Formula  Space group  Case  Functional  Remark  Result
tungsten silicide  I4/mmm  unsupported 0.68-nm-thick nanosheet with (110) faces, made, slab of 3 atomic layers, ordered Cl adlayer (5.6 atoms/nm²) on the top surface  RPBE on rescaled r2SCAN geometries  -  density of states at the Fermi level (per atom of the conductor) 0.741 states/(eV atom)
monoclinic ZrO2  P21/c  interstitial C, charge +4  r²SCAN  -  Bader charge of O (mean over 3 atoms 1.3 Å from the defect's centre) -1.28 e; Bader charge of Zr (one atom 2.5 Å from the defect's centre) 2.59 e; Bader charge of O (one atom 2.6 Å from the defect's centre) -1.35 e; Bader charge of Zr (one atom 2.8 Å from the defect's centre) 2.64 e; Bader charge of Zr (one atom 2.9 Å from the defect's centre) 2.66 e; Bader charge of O (mean over 2 atoms 2.9 Å from the defect's centre, the lower in value of 2 sorts there) -1.35 e
bare m-HfO2(-111) surface  -  C atom (bonded to 3 H and Si; one of 3 alike) of intact adsorbed SiMe3(NMe2), surface coverage 0.76 nm⁻²  r2SCAN+rVV10  -  bond length C-H 1.09 Å; bond length C-Si 1.87 Å; height above the adsorbate-free surface's top heavy atom 4.3 Å
bare TiN(100)  -  reaction [C4H9O3P]H* + MoCl5 → [C4H9O3P]MoCl4* + HCl at a full inhibitor layer of butylphosphonic acid (bound by BuPO3H2 → PC4H10O3* + ½ H2; 5.6 per nm²), 1.78 nm² cell, gas at 10 Pa  transition-state theory on r2SCAN+rVV10  not checked against measurements; from a constrained structure, not a true saddle; the adsorbed precursor is ionized, so this holds only at about one per cell; the final products' energy is unknown; with estimated vibrations  log10 of the net rate per site in s⁻¹, ignoring competing reactions (250 °C) -49.1; log10 of the net rate per site in s⁻¹, ignoring competing reactions (400 °C) -38.7; log10 of the net rate per site in s⁻¹, ignoring competing reactions (550 °C) -32.0
gas-phase reaction InH2(OMe) → InH + MeOH  -  -  PBE0-D3(BJ)  -  magnitude of the transition state's imaginary frequency 1290 cm-1; In-H distance in the transition state (breaking bond) 1.768 Å; In-O distance in the transition state (breaking bond) 2.173 Å; O-H distance in the transition state (forming bond) 1.512 Å
gaseous MoCpCl⁺  -  quartet, cation of: chloro(cyclopentadienyl)molybdenum  ωB97X-D3(BJ)  -  shortest Mo-C distance (center to ligand) 2.283 Å; longest Mo-C distance (center to ligand) 2.289 Å; Mo-Cl distance 2.222 Å; Cl-Mo-Cp angle 179 degrees
a free-standing (101) film of 5 cation layers cut from tetragonal (P42/nmc) Hf0.5Zr0.5O2  -  indexed on a 3.6 × 3.6 × 5.2 Å cell, Hf and Zr in alternate planes, with 2 × (O replaced by 2 F) on each face per 45 Å² cell  r2SCAN+rVV10  not checked against measurements  change from the bulk in the spacing between cation layers 1 and 2 (counted from the face with the higher vacuum level) 3.0 %; change from the bulk in the spacing between cation layers 2 and 3 (counted from the face with the higher vacuum level) 1.2 %; change from the bulk in the spacing between cation layers 3 and 4 (counted from the face with the higher vacuum level) 1.2 %; change from the bulk in the spacing between cation layers 4 and 5 (counted from the face with the higher vacuum level) 2.5 %
gaseous WF5Cl  -  name: chloropentafluorotungsten  ωB97M-V without VV10//ωB97X-D3(BJ)  not checked against measurements  mean static electronic polarizability 9.16 Å³
F-43m 3C-SiC with 1.56% As occupancy of the C site (7.6×10²⁰ cm⁻³)  -  periodic dopants in the neutral charge state, lattice vectors of the r2SCAN-relaxed undoped host, spin-orbit effects omitted  r²SCAN  the same calculation in HSE06 missed its lab check  optical effective mass of the electrons 0.341 m_e; unscreened plasma energy 1.75 eV
TaPd2  Immm  -  GGA-PBEsol  not checked against measurements  product ρλ of resistivity and mean free path (constant mean free path, along a) 6.67 ×10⁻¹⁶ Ω m²; product ρλ of resistivity and mean free path (constant mean free path, along b) 7.95 ×10⁻¹⁶ Ω m²; product ρλ of resistivity and mean free path (constant mean free path, along c) 19.1 ×10⁻¹⁶ Ω m²; product ρλ of resistivity and mean free path (constant mean free path, averaged over directions) 9.15 ×10⁻¹⁶ Ω m²
O–Si bond cleavage in adsorbed SiO, leaving O* and Si*, on Al3Ti(110) with Al termination  -  -  RPBE//rev-vdW-DF2  not checked against measurements  reaction energy (each species adsorbed separately) -0.95 eV
interstitially incorporated Na in amorphous La2Si2O7  -  +1 charge state, average over supercells  HSE06 on r2SCAN geometries  not checked against measurements; a learned potential made the glass  barrier to migrate 10 Å from its lowest site 1.88 eV
the reaction NbI5* + Si* → NbI4* + SiI* on Si-terminated NbSi2(10-12)  -  -  harmonic transition-state theory on RPBE//rev-vdW-DF2  the surface itself rearranges; a pose with a barely broken bond is lower; only an estimate, as no saddle converged  log10 of the backward rate constant in s⁻¹ (300 °C, per site at unit coverages) -4.4
amorphous Si3N4 bearing 4.3 NH2 groups and 4.3 NH groups per square nanometer  -  surface Si atom (bonded to 4 N, and to N of the adsorbate; 1.6 Å below the adsorbate-free surface's top heavy atom) beside the adsorbed product of the step N-H* + Hf(NMe2)4 → N-Hf(NMe2)3* + HNMe2, surface coverage 0.86 nm⁻²  PBEsol ΔSCF on r2SCAN+rVV10 geometries  its lab check passed, but had no case like this; one small patch, and a learned potential made the glass; the surface is metastable, as it has a lower form; the product may have lower forms  core-level Si 2p3/2 binding energy (from the vacuum level of the adsorbate-free surface, calibrated to one measured line) 105.15 eV; core-level Si 2p3/2 binding-energy shift (relative to the substrate's own line) 0.04 eV
clean NiSi(010) (Pnma setting, b the shortest axis)  -  Si atom (in SiH2; bonded to 2 H, and to 2 Ni of the surface; one of 2 alike) of reacted Si2H6 (split into H4Si2 (on Ni) and 2 × H (on Si)), surface coverage 0.89 nm⁻²  r2SCAN ΔSCF on r2SCAN+rVV10 geometries  its lab check passed, but had no case like this; the thin slab distorts; the surface is metastable, as it has a lower form; other products may be lower  core-level Si 2p3/2 binding energy (from the Fermi level, calibrated to one measured line) 99.16 eV; core-level Si 2p3/2 binding-energy shift (relative to the substrate's own line) -0.41 eV; initial-state part of the Si 2p3/2 shift (relative to the substrate's own line) -0.66 eV; final-state (screening) part of the Si 2p3/2 shift (relative to the substrate's own line) 0.25 eV
HfSiO4  I41/amd  interstitial H, charge -1, atom: O with 1 Si at 1.72 Å and 2 Hf at 2.12 to 2.25 Å, 3.3 Å from the defect  r2SCAN ΔSCF  such values missed their lab check  core-level O 1s binding-energy shift (relative to the perfect crystal) -0.95 eV; initial-state part of the O 1s shift (relative to the perfect crystal) -0.74 eV; final-state (screening) part of the O 1s shift (relative to the perfect crystal) -0.21 eV